Relaxed structures from a DFT study of an O vacancy near the interface of HfO2/SiO2 on Si(001)

They can include metastable forms and reference structures, such as a clean host or a free molecule. Learned potentials proposed many of the starting structures, and made any amorphous part.

A periodic cell (H4Hf33O129Si122, charge +1, net moment 1 μB), relaxed in HSE06:
288
Lattice="10.8885 0 0 0 10.8885 0 1.0762 -0.3654 37.9438" pbc="T T T"
O 2.886 2.716 0.145
O 8.34 8.103 0.185
Si 4.065 3.837 0.292
Si 2.034 7.063 0.34
Si 9.481 9.259 0.259
Si 4.129 9.389 0.423
Si 1.634 1.718 0.452
Si 7.21 6.986 0.523
Si 7.549 1.799 0.585
Si 9.208 3.572 0.638
Si 0.271 8.145 1.527
Si 2.857 0.041 1.634
Si 8.509 0.01 1.715
Si 5.701 2.77 1.658
Si 3.049 5.467 1.69
Si 8.327 5.388 1.802
Si 5.649 8.205 1.762
Si 0.134 2.759 1.869
Si 4.299 1.374 2.984
Si 9.811 6.797 2.989
Si 1.548 9.523 2.999
Si 1.59 4.167 3.063
Si 4.356 6.796 3.122
Si 7.058 9.577 3.054
Si 9.809 1.285 3.195
Si 6.948 4.101 3.158
Si 5.654 0.028 4.389
Si 2.952 2.742 4.369
Si 8.371 2.701 4.432
Si 0.237 5.491 4.432
Si 2.93 8.182 4.381
Si 8.428 8.165 4.363
Si 5.661 5.462 4.528
Si 0.278 10.829 4.494
Si 1.627 1.373 5.777
Si 7.003 1.365 5.78
Si 4.269 4.08 5.798
Si 9.754 4.09 5.762
Si 1.585 6.844 5.778
Si 7.077 6.834 5.792
Si 4.304 9.539 5.755
Si 9.753 9.495 5.793
Si 2.97 0.017 7.147
Si 8.38 -0.004 7.106
Si 0.232 2.726 7.119
Si 5.655 2.73 7.131
Si 8.411 5.447 7.149
Si 2.927 5.47 7.126
Si 5.68 8.188 7.125
Si 0.223 8.157 7.157
Si 4.331 1.378 8.513
Si 9.734 1.361 8.464
Si 1.577 4.113 8.479
Si 7.016 4.083 8.485
Si 4.311 6.809 8.48
Si 9.759 6.805 8.525
Si 1.587 9.53 8.486
Si 7.043 9.546 8.491
Si 11.072 -0.022 9.814
Si 8.362 2.706 9.837
Si 2.969 2.783 9.822
Si 5.663 5.445 9.846
Si 2.966 8.181 9.842
Si 5.708 0.023 9.854
Si 11.113 5.441 9.87
Si 8.382 8.176 9.862
Si 1.575 1.379 11.056
Si 9.697 4.085 11.179
Si 1.598 6.821 11.201
Si 7 6.818 11.204
Si 4.367 9.536 11.183
Si 9.719 9.537 11.25
Si 7.04 1.358 11.271
Si 4.33 4.105 11.255
Si 2.98 0.087 12.385
Si 11.071 2.654 12.412
Si 5.688 2.728 12.637
Si 2.978 5.517 12.586
Si 8.351 5.465 12.553
Si 5.691 8.181 12.614
Si 11.121 8.173 12.56
Si 8.341 -0.041 12.677
Si 1.538 4.042 13.685
Si 1.68 9.607 13.726
Si 4.29 1.313 13.913
Si 9.794 1.325 13.907
Si 9.74 6.817 13.913
Si 7.023 4.126 14.001
Si 4.264 6.921 14.03
Si 7.011 9.48 14.134
Si 2.628 2.517 15.04
Si 10.942 5.178 15.043
Si 0.569 0.187 15.138
Si 8.733 2.972 15.159
Si 3.29 8.777 15.2
Si 5.105 10.399 15.215
Si 5.864 5.769 15.289
Si 8.246 7.848 15.442
O 1.575 1.392 15.582
O 9.848 4.083 15.651
O 7.069 6.767 15.75
H 0.837 5.797 16.135
O 3.042 3.334 16.386
O 8.171 2.205 16.492
O 11.213 10.256 16.544
H 5.382 -0.064 16.617
O 5.13 5.402 16.7
O 2.505 8.665 16.673
O 8.911 8.106 16.937
Si 1.294 9.371 17.51
Si 2.578 3.395 17.928
O 6.462 3.54 17.902
Si 7.857 2.727 17.983
O 10.039 5.934 17.98
O 1.06 3.995 18.07
Si 5.304 4.645 18.1
Si 9.795 7.523 18.171
O 11.23 8.263 18.207
O 9.209 3.498 18.482
O 2.655 1.917 18.555
O 3.815 4.218 18.61
Si 10.492 4.51 18.619
O 1.963 10.27 18.684
O 7.475 1.511 18.955
O 5.924 5.565 19.288
Si 2.05 0.775 19.497
O 9.025 7.753 19.618
O 11.434 1.278 19.877
O 6.654 10.094 19.966
Si 7.522 0.564 20.241
O 10.694 4.744 20.201
O 9.109 0.262 20.466
Si 6.342 5.188 20.801
O 2.907 0.618 20.857
Si 10.38 1.042 21.046
O 7.787 4.557 21.118
Si 9.182 7.989 21.212
Hf 5.978 8.803 21.263
O 5.244 4.164 21.448
O 6.321 6.659 21.509
O 7.048 1.228 21.63
O 10.319 8.965 21.633
O 3.225 5.778 21.684
Hf 9.693 4.475 21.8
O 10.014 2.422 21.898
O 4.139 8.25 21.923
O 7.819 8.543 22.015
O 9.307 6.583 22.077
O 1.539 7.733 22.144
O 2.81 3.176 22.188
Si 3.858 4.386 22.207
O 11.049 0.303 22.33
Si 2.992 7.206 22.378
O 5.427 10.252 22.567
Hf 3.094 1.065 22.761
Hf 0.681 9.261 23.117
O 11.242 4.813 23.153
Hf 7.539 6.625 23.301
O 2.582 9.986 23.283
Hf 6.553 0.864 23.508
O 4.861 1.944 23.571
O 1.558 1.846 23.741
Hf 10.41 1.57 23.936
O 3.814 4.609 23.868
O 8.817 4.877 23.95
O 6.431 5.008 23.854
O 8.376 2.004 24.011
O 3.31 7.219 24.054
O 5.853 7.601 24.068
Hf 4.43 9.195 24.102
Hf 1.811 3.853 24.183
O 11.425 7.853 24.648
Hf 10.385 6.057 24.703
O 10.609 10.638 24.734
O 8.677 7.454 24.767
O 6.172 10.176 24.897
Hf 7.473 3.624 25.022
Hf 5.013 5.93 25.012
O 3.669 0.368 25.081
O 10.973 3.076 25.274
O 6.542 1.695 25.534
O 1.33 5.509 25.453
Hf 4.505 2.205 25.7
O 2.682 3.033 25.919
O 5.551 4.024 25.985
Hf 2.116 7.342 25.983
O 3.679 8.792 26.01
O 6.657 6.286 26.362
O 3.707 6.055 26.522
O 8.556 9.803 26.505
O 9.737 6.011 26.586
Hf 6.778 -0.207 26.747
Hf 8.255 7.611 26.755
O 1.259 9.146 26.849
Hf 10.486 10.427 26.768
O 1.421 0.789 26.882
O 7.952 3.767 26.928
Hf 2.995 10.493 26.885
O 9.903 1.458 27.06
Hf 0.915 2.728 27.156
O 4.67 0.913 27.362
O 6.457 8.86 27.579
Hf 6.485 4.931 27.927
O 9.958 7.996 27.934
O 1.861 6.9 28.059
O 7.219 1.149 28.221
O 10.359 3.926 28.207
O 2.212 3.831 28.35
Hf 8.839 2.514 28.365
Hf 3.334 5.515 28.489
O 4.888 3.694 28.564
O 8.012 6.201 28.557
Hf 9.937 5.892 28.69
O 5.175 6.419 28.842
O 2.758 9.692 28.845
Hf 11.706 8.538 28.938
O 10.62 10.347 28.881
Hf 5.559 1.874 29.24
O 0.94 1.895 29.394
O 7.323 3.513 29.445
Hf 5.665 8.367 29.371
O 5.308 10.449 29.712
O 3.687 1.497 29.931
O 10.919 7.052 30.092
Hf 2.359 3.011 30.204
O 9.298 1.894 30.261
O 2.862 5.251 30.411
O 7.242 8.243 30.415
Hf 3.485 10.347 30.54
Hf 10.879 0.509 30.561
O 9.644 4.689 30.819
O 4.266 8.405 30.917
O 0.985 9.347 30.876
O 5.929 2.392 31.273
Hf 8.02 3.283 31.392
O 1.906 0.817 31.649
O 1.174 3.736 31.744
O 3.631 3.399 31.996
Si 10.73 4.619 32.01
Si 7.563 8.462 31.967
O 7.089 4.939 32.078
Hf 10.918 7.986 32.081
O 9.82 -0.112 32.181
O 8.998 7.845 32.246
O 7.342 9.998 32.375
Si 4.881 2.521 32.513
Hf 2.758 5.171 32.483
O 11.475 6.012 32.469
O 7.989 1.745 32.627
O 3.152 9.779 32.731
O 6.41 7.592 32.814
Si 8.417 0.23 32.921
O 4.215 1.078 32.874
Si 2.709 0.431 33.032
O 4.745 5.901 32.984
Hf 4.192 7.999 32.977
Si 6.401 5.902 33.13
O 9.917 3.779 33.165
O 5.455 3.251 33.847
O 11.158 8.672 33.908
O 1.909 0.761 34.352
O 2.373 5.162 34.399
O 8.328 0.07 34.54
O 7.208 5.822 34.525
O 3.286 7.575 34.662
Si 10.057 3.487 34.808
O 11.563 2.891 35.148
O 8.853 2.513 35.218
O 9.227 7.465 35.236
O 3.526 2.481 35.332
Si 5.151 2.745 35.394
O 9.641 4.922 35.417
Si 2.372 6.423 35.408
Si 10.725 8.125 35.367
O 6.267 1.546 35.505
Si 1.987 1.929 35.493
Si 8.478 6.061 35.537
Si 7.886 1.251 35.561
O 11.769 6.946 35.712
O 5.469 3.762 36.619
O 10.809 9.207 36.592
O 1.907 1.226 36.94
O 2.885 5.931 36.856
O 7.813 6.036 37.006
O 8.231 0.808 37.055
H 10.762 3.608 37.245
H 5.864 9.61 37.167
O 4.13 7.898 37.847

A periodic cell (H4Hf33O129Si122), relaxed in HSE06:
288
Lattice="10.8885 0 0 0 10.8885 0 1.0762 -0.3654 37.9438" pbc="T T T"
O 2.865 2.713 0.165
O 8.327 8.106 0.218
Si 4.045 3.834 0.282
Si 9.469 9.26 0.265
Si 1.607 1.714 0.433
Si 2.01 7.051 0.353
Si 4.112 9.383 0.425
Si 7.202 6.975 0.513
Si 7.532 1.797 0.582
Si 9.192 3.572 0.635
Si 0.254 8.142 1.538
Si 2.838 0.041 1.627
Si 8.494 0.01 1.718
Si 5.684 2.77 1.655
Si 3.035 5.458 1.696
Si 8.313 5.383 1.806
Si 5.637 8.194 1.756
Si 0.116 2.752 1.865
Si 4.282 1.371 2.98
Si 9.795 6.792 2.995
Si 1.534 9.522 3.002
Si 1.575 4.157 3.063
Si 4.343 6.792 3.122
Si 7.042 9.57 3.051
Si 9.793 1.284 3.197
Si 6.931 4.097 3.159
Si 5.638 0.023 4.385
Si 2.938 2.736 4.371
Si 8.356 2.699 4.434
Si 0.224 5.484 4.433
Si 2.918 8.179 4.381
Si 8.413 8.162 4.366
Si 5.647 5.46 4.53
Si 0.264 10.827 4.495
Si 1.614 1.369 5.781
Si 6.988 1.36 5.779
Si 4.256 4.076 5.799
Si 9.74 4.086 5.765
Si 1.573 6.84 5.778
Si 7.063 6.831 5.796
Si 4.291 9.536 5.756
Si 9.74 9.492 5.794
Si 8.367 -0.007 7.107
Si 0.219 2.723 7.122
Si 5.642 2.725 7.132
Si 2.914 5.467 7.128
Si 5.667 8.185 7.128
Si 2.958 0.013 7.15
Si 8.399 5.444 7.152
Si 0.21 8.153 7.157
Si 4.319 1.375 8.515
Si 9.721 1.358 8.466
Si 1.565 4.111 8.482
Si 7.004 4.079 8.488
Si 4.298 6.806 8.482
Si 9.747 6.802 8.528
Si 1.575 9.525 8.489
Si 7.031 9.543 8.495
Si 11.06 -0.025 9.816
Si 8.351 2.703 9.84
Si 2.958 2.781 9.825
Si 5.652 5.442 9.848
Si 2.955 8.178 9.845
Si 5.697 0.02 9.858
Si 11.102 5.438 9.874
Si 8.37 8.173 9.866
Si 1.564 1.376 11.06
Si 9.686 4.081 11.183
Si 1.588 6.818 11.204
Si 6.989 6.813 11.208
Si 4.357 9.533 11.187
Si 7.029 1.356 11.275
Si 4.319 4.103 11.259
Si 9.709 9.534 11.253
Si 2.97 0.084 12.388
Si 11.062 2.651 12.417
Si 5.678 2.726 12.642
Si 2.969 5.515 12.59
Si 8.34 5.46 12.558
Si 5.682 8.178 12.618
Si 11.112 8.17 12.563
Si 8.331 -0.044 12.681
Si 1.531 4.04 13.689
Si 1.671 9.604 13.73
Si 4.28 1.311 13.917
Si 9.784 1.321 13.911
Si 9.731 6.814 13.915
Si 7.012 4.122 14.009
Si 4.256 6.919 14.036
Si 7.004 9.476 14.138
Si 2.621 2.518 15.048
Si 10.934 5.177 15.047
Si 0.56 0.183 15.144
Si 8.723 2.966 15.168
Si 3.281 8.776 15.205
Si 5.097 10.397 15.217
Si 5.854 5.766 15.298
Si 8.242 7.845 15.448
O 1.565 1.391 15.579
O 9.839 4.081 15.645
O 7.062 6.765 15.747
H 0.829 5.797 16.137
O 3.035 3.333 16.391
O 8.169 2.197 16.499
O 11.207 10.254 16.547
H 5.375 -0.065 16.618
O 5.12 5.408 16.707
O 2.498 8.666 16.674
O 8.911 8.1 16.935
Si 1.29 9.373 17.521
Si 2.576 3.393 17.939
O 6.465 3.549 17.883
Si 7.855 2.728 17.993
O 10.038 5.932 17.981
O 1.06 3.997 18.072
Si 5.307 4.649 18.11
Si 9.791 7.52 18.179
O 11.227 8.26 18.205
O 9.212 3.496 18.475
O 2.656 1.913 18.556
O 3.818 4.215 18.611
Si 10.492 4.511 18.634
O 1.963 10.274 18.684
O 7.457 1.518 18.961
O 5.932 5.567 19.289
Si 2.055 0.775 19.514
O 9.017 7.76 19.614
O 11.44 1.28 19.884
O 6.655 10.094 19.968
Si 7.523 0.563 20.247
O 10.697 4.747 20.207
O 9.115 0.272 20.443
Si 6.362 5.198 20.807
O 2.919 0.613 20.863
Si 10.379 1.046 21.052
O 7.802 4.548 21.096
Si 9.186 7.998 21.212
Hf 5.985 8.814 21.288
O 5.257 4.177 21.444
O 6.353 6.673 21.501
O 7.061 1.224 21.636
O 10.342 8.962 21.605
O 3.234 5.781 21.674
Hf 9.698 4.479 21.821
O 10.02 2.429 21.894
O 4.142 8.25 21.885
O 7.837 8.567 22.025
O 9.303 6.589 22.064
O 1.546 7.73 22.141
O 2.832 3.173 22.182
Si 3.869 4.392 22.206
O 11.032 0.298 22.332
Si 3.003 7.211 22.371
O 5.411 10.273 22.573
Hf 3.118 1.061 22.778
Hf 0.684 9.256 23.12
O 11.257 4.819 23.151
Hf 7.559 6.648 23.319
O 2.58 9.981 23.277
Hf 6.566 0.868 23.525
O 4.88 1.959 23.572
O 1.567 1.841 23.726
O 6.45 5.026 23.836
Hf 10.42 1.568 23.95
O 3.823 4.623 23.86
O 8.834 4.884 23.943
O 8.388 2.009 24.004
O 3.33 7.233 24.042
O 5.864 7.622 24.05
Hf 4.431 9.211 24.117
Hf 1.824 3.851 24.185
O 11.438 7.846 24.647
Hf 10.401 6.051 24.727
O 10.614 10.632 24.726
O 8.701 7.455 24.78
O 6.196 10.177 24.895
Hf 7.479 3.629 25.02
Hf 5.027 5.938 25.003
O 3.691 0.36 25.055
O 10.989 3.083 25.267
O 6.559 1.698 25.531
O 1.354 5.507 25.454
Hf 4.521 2.208 25.706
O 2.698 3.026 25.902
O 5.562 4.026 25.95
Hf 2.136 7.341 25.994
O 3.691 8.798 26.014
O 6.677 6.284 26.345
O 3.731 6.057 26.511
O 8.578 9.789 26.515
O 9.762 6.01 26.602
Hf 6.795 -0.225 26.758
O 1.433 0.792 26.847
Hf 8.276 7.602 26.78
O 1.262 9.143 26.848
Hf 10.501 10.442 26.775
O 7.964 3.773 26.917
Hf 2.998 10.494 26.894
O 9.908 1.47 27.041
Hf 0.929 2.73 27.174
O 4.675 0.909 27.344
O 6.476 8.845 27.572
Hf 6.495 4.935 27.922
O 9.96 7.966 27.988
O 1.909 6.922 28.052
O 7.236 1.151 28.198
O 10.367 3.931 28.205
O 2.23 3.828 28.324
Hf 8.85 2.516 28.367
O 4.9 3.696 28.517
Hf 3.356 5.511 28.497
O 8.017 6.195 28.557
Hf 9.947 5.882 28.735
O 5.202 6.419 28.848
O 2.756 9.731 28.846
Hf 0.825 8.537 28.949
O 10.618 10.35 28.859
Hf 5.573 1.88 29.226
O 0.939 1.897 29.346
O 7.311 3.5 29.428
Hf 5.723 8.367 29.4
O 5.353 10.479 29.671
O 3.704 1.515 29.911
O 11.02 6.999 30.097
Hf 2.36 3.022 30.211
O 9.287 1.893 30.256
O 2.852 5.191 30.382
O 7.34 8.267 30.379
Hf 3.539 10.365 30.53
Hf 10.891 0.517 30.556
O 9.6 4.685 30.796
O 4.327 8.463 30.896
O 0.944 9.373 30.858
O 5.91 2.403 31.258
Hf 7.981 3.261 31.399
O 1.901 0.857 31.61
O 1.116 3.696 31.697
Si 7.672 8.426 31.946
O 3.611 3.428 31.991
Si 10.681 4.566 31.988
O 7.071 4.9 32.1
Hf 11.086 7.936 32.111
O 9.885 0.022 32.232
O 9.133 7.847 32.191
O 7.451 9.964 32.363
Si 4.847 2.541 32.492
Hf 2.684 5.251 32.489
O 11.407 5.924 32.521
O 7.927 1.732 32.643
O 6.502 7.557 32.741
O 3.084 9.787 32.688
O 4.194 1.079 32.839
Si 8.445 0.242 32.929
Si 2.682 0.441 32.995
O 4.746 5.923 33.003
Hf 4.041 7.952 32.966
O 9.861 3.713 33.135
Si 6.397 5.924 33.114
O 5.437 3.23 33.843
O 11.162 8.701 33.933
O 1.893 0.775 34.325
O 2.385 5.179 34.427
O 7.205 5.822 34.522
O 8.33 0.078 34.553
Si 10.027 3.475 34.781
O 3.323 7.623 34.777
O 11.534 2.887 35.14
O 3.508 2.475 35.345
O 8.825 2.525 35.251
O 9.229 7.471 35.255
Si 5.132 2.74 35.38
O 9.644 4.924 35.377
Si 2.388 6.447 35.422
Si 10.728 8.132 35.372
O 6.246 1.542 35.527
Si 1.965 1.932 35.47
Si 8.477 6.061 35.512
Si 7.865 1.25 35.562
O 11.774 6.963 35.739
O 5.445 3.756 36.618
O 10.793 9.213 36.612
O 1.882 1.231 36.928
O 2.854 5.913 36.887
O 7.833 6.016 36.999
O 8.208 0.801 37.064
H 10.751 3.62 37.248
H 5.843 9.598 37.167
O 4.109 7.888 37.883

A periodic cell (H4Hf33O129Si122, charge +2), relaxed in HSE06:
288
Lattice="10.8885 0 0 0 10.8885 0 1.0762 -0.3654 37.9438" pbc="T T T"
O 2.885 2.724 0.166
O 8.338 8.108 0.201
Si 9.481 9.261 0.247
Si 4.067 3.841 0.286
Si 2.038 7.068 0.32
Si 1.633 1.722 0.448
Si 4.134 9.397 0.417
Si 7.208 6.987 0.516
Si 7.549 1.801 0.572
Si 9.211 3.576 0.632
Si 0.274 8.147 1.521
Si 2.86 0.045 1.634
Si 8.51 0.013 1.709
Si 5.704 2.773 1.657
Si 3.048 5.474 1.684
Si 8.328 5.389 1.801
Si 5.649 8.208 1.762
Si 0.131 2.762 1.871
Si 4.301 1.378 2.979
Si 9.813 6.799 2.979
Si 1.548 9.525 2.991
Si 7.06 9.581 3.046
Si 1.591 4.172 3.054
Si 4.353 6.8 3.115
Si 9.806 1.287 3.19
Si 6.948 4.104 3.154
Si 5.656 0.031 4.388
Si 2.953 2.746 4.368
Si 8.371 2.704 4.434
Si 0.236 5.493 4.431
Si 2.928 8.186 4.382
Si 8.43 8.167 4.361
Si 5.658 5.465 4.526
Si 0.277 10.829 4.492
Si 4.304 9.543 5.749
Si 1.626 1.375 5.771
Si 7.003 1.367 5.777
Si 4.27 4.082 5.795
Si 9.755 4.092 5.758
Si 1.585 6.845 5.773
Si 7.076 6.836 5.785
Si 9.754 9.496 5.788
Si 2.97 0.019 7.149
Si 8.38 -0.003 7.109
Si 0.232 2.728 7.122
Si 5.654 2.732 7.135
Si 8.409 5.449 7.15
Si 2.926 5.472 7.129
Si 5.68 8.19 7.127
Si 0.222 8.158 7.159
Si 4.329 1.379 8.51
Si 9.733 1.363 8.462
Si 1.576 4.114 8.478
Si 7.016 4.085 8.484
Si 4.311 6.811 8.476
Si 9.757 6.807 8.522
Si 1.587 9.531 8.482
Si 7.042 9.546 8.489
Si 11.07 -0.022 9.819
Si 8.361 2.707 9.845
Si 2.968 2.784 9.829
Si 2.966 8.182 9.847
Si 5.707 0.024 9.86
Si 5.662 5.446 9.852
Si 11.111 5.442 9.874
Si 8.38 8.175 9.869
Si 1.575 1.377 11.056
Si 9.696 4.087 11.179
Si 1.597 6.822 11.199
Si 6.999 6.818 11.207
Si 4.368 9.534 11.183
Si 9.718 9.537 11.25
Si 7.038 1.358 11.273
Si 4.329 4.105 11.257
Si 2.978 0.086 12.396
Si 11.071 2.653 12.422
Si 5.687 2.729 12.647
Si 2.976 5.518 12.591
Si 8.349 5.462 12.568
Si 5.691 8.182 12.625
Si 11.119 8.171 12.567
Si 8.338 -0.043 12.684
Si 1.537 4.046 13.686
Si 1.679 9.601 13.728
Si 4.29 1.312 13.918
Si 9.793 1.32 13.905
Si 9.74 6.817 13.917
Si 7.02 4.123 14.01
Si 4.259 6.924 14.032
Si 7.011 9.48 14.14
Si 0.567 0.181 15.149
Si 2.626 2.521 15.05
Si 10.944 5.179 15.056
Si 8.733 2.963 15.174
Si 3.287 8.778 15.214
Si 5.106 10.402 15.227
Si 5.857 5.769 15.303
Si 8.249 7.847 15.456
O 1.571 1.391 15.572
O 9.85 4.078 15.642
O 7.066 6.768 15.741
H 0.841 5.797 16.144
O 3.036 3.337 16.389
O 8.179 2.19 16.498
O 11.214 10.249 16.546
H 5.39 -0.058 16.626
O 5.115 5.417 16.706
O 2.501 8.662 16.677
O 8.912 8.102 16.941
Si 1.292 9.367 17.525
Si 2.576 3.392 17.938
O 6.468 3.554 17.859
Si 7.853 2.728 17.989
O 10.039 5.928 17.972
O 1.059 3.994 18.07
Si 5.305 4.645 18.104
Si 9.793 7.514 18.182
O 11.228 8.256 18.209
O 2.655 1.909 18.549
O 9.209 3.496 18.475
O 3.819 4.211 18.61
Si 10.491 4.508 18.628
O 1.964 10.269 18.686
O 7.445 1.528 18.965
O 5.931 5.557 19.288
Si 2.052 0.775 19.506
O 9.019 7.744 19.619
O 11.437 1.28 19.879
O 6.651 10.094 19.962
Si 7.517 0.564 20.242
O 10.692 4.746 20.203
O 9.109 0.271 20.439
Si 6.345 5.187 20.806
O 2.913 0.616 20.859
Si 10.375 1.042 21.042
O 7.789 4.553 21.113
Si 9.18 7.988 21.215
Hf 5.977 8.807 21.267
O 5.245 4.163 21.447
O 6.324 6.661 21.506
O 7.055 1.22 21.637
O 10.323 8.964 21.615
O 3.226 5.774 21.681
Hf 9.69 4.473 21.807
O 10.01 2.422 21.894
O 4.139 8.247 21.919
O 7.819 8.547 22.016
O 9.304 6.583 22.079
O 1.539 7.73 22.137
O 2.813 3.172 22.188
Si 3.859 4.384 22.208
O 11.033 0.298 22.328
Si 2.992 7.203 22.374
O 5.419 10.256 22.568
Hf 3.099 1.063 22.768
Hf 0.679 9.257 23.111
O 11.242 4.811 23.152
Hf 7.537 6.627 23.304
O 2.577 9.984 23.28
Hf 6.554 0.861 23.515
O 4.865 1.947 23.576
O 1.555 1.842 23.736
Hf 10.407 1.566 23.935
O 3.813 4.608 23.868
O 8.816 4.875 23.946
O 6.43 5.009 23.854
O 8.375 2.004 24.012
O 3.308 7.217 24.05
O 5.851 7.601 24.065
Hf 4.426 9.192 24.1
Hf 1.811 3.85 24.181
O 11.423 7.85 24.642
Hf 10.384 6.055 24.701
O 10.608 10.635 24.733
O 8.676 7.453 24.768
O 6.17 10.172 24.898
Hf 7.472 3.623 25.021
Hf 5.011 5.93 25.012
O 3.667 0.369 25.076
O 10.972 3.073 25.272
O 6.543 1.692 25.54
O 1.328 5.506 25.451
Hf 4.506 2.206 25.703
O 2.68 3.03 25.918
O 5.549 4.023 25.986
Hf 2.113 7.34 25.977
O 3.676 8.789 26.006
O 6.654 6.286 26.363
O 3.705 6.055 26.521
O 8.553 9.8 26.505
O 9.735 6.007 26.584
Hf 6.776 -0.21 26.747
Hf 8.253 7.61 26.755
O 1.256 9.143 26.845
Hf 10.483 10.423 26.764
O 1.42 0.787 26.885
O 7.95 3.766 26.927
Hf 2.993 10.491 26.879
O 9.902 1.455 27.059
Hf 0.912 2.726 27.15
O 4.667 0.908 27.364
O 6.455 8.857 27.584
Hf 6.483 4.929 27.926
O 9.957 7.995 27.93
O 1.851 6.892 28.054
O 7.215 1.143 28.227
O 10.358 3.922 28.208
O 2.21 3.829 28.349
Hf 8.836 2.512 28.359
Hf 3.328 5.516 28.484
O 4.885 3.686 28.568
O 8.013 6.196 28.556
Hf 9.938 5.891 28.682
O 5.169 6.415 28.842
O 2.765 9.673 28.835
Hf 0.82 8.536 28.93
O 10.621 10.344 28.884
Hf 5.555 1.868 29.239
O 0.942 1.891 29.397
O 7.323 3.511 29.445
Hf 5.658 8.363 29.369
O 5.295 10.433 29.724
O 3.684 1.487 29.935
O 10.914 7.058 30.092
Hf 2.362 3.007 30.198
O 9.298 1.892 30.259
O 2.857 5.26 30.412
O 7.235 8.236 30.416
Hf 3.464 10.338 30.537
Hf 10.877 0.511 30.557
O 9.648 4.684 30.826
O 4.255 8.389 30.936
O 1.012 9.347 30.872
O 5.936 2.385 31.276
Hf 8.023 3.283 31.384
O 1.911 0.816 31.656
O 1.182 3.731 31.746
O 3.641 3.402 31.986
Si 10.739 4.618 32.011
Si 7.574 8.466 31.961
O 7.088 4.94 32.077
Hf 10.928 7.987 32.067
O 9.828 -0.115 32.182
O 9.007 7.849 32.242
O 7.348 10.002 32.369
Si 4.889 2.526 32.513
Hf 2.762 5.161 32.474
O 11.489 6.013 32.464
O 8.001 1.751 32.632
O 3.172 9.79 32.743
O 6.423 7.6 32.825
Si 8.424 0.233 32.916
O 4.219 1.095 32.901
Si 2.717 0.44 33.037
O 4.742 5.922 32.973
Hf 4.235 8.033 32.98
Si 6.401 5.904 33.125
O 9.931 3.786 33.175
O 5.454 3.268 33.848
O 11.162 8.667 33.904
O 1.912 0.766 34.357
O 2.37 5.144 34.396
O 8.328 0.07 34.538
O 7.202 5.819 34.526
O 3.264 7.564 34.623
Si 10.062 3.49 34.811
O 8.862 2.513 35.228
O 11.565 2.896 35.166
O 9.224 7.464 35.24
O 3.53 2.486 35.349
Si 5.153 2.751 35.387
O 9.636 4.92 35.431
Si 2.365 6.415 35.386
Si 10.725 8.119 35.355
O 6.27 1.554 35.503
Si 1.99 1.934 35.494
Si 8.474 6.059 35.532
Si 7.888 1.253 35.552
O 11.766 6.939 35.715
O 5.472 3.764 36.622
O 10.808 9.2 36.587
O 2.896 5.94 36.839
O 1.909 1.228 36.945
O 7.808 6.041 37.005
O 8.224 0.807 37.053
H 10.778 3.624 37.249
H 5.872 9.619 37.165
O 4.134 7.907 37.846
